DFT results

OsZnSrO4 (I4mm), under an applied pressure of 1.5 GPa
functional: GGA-PBEsol
volumetric strain: -0.988 %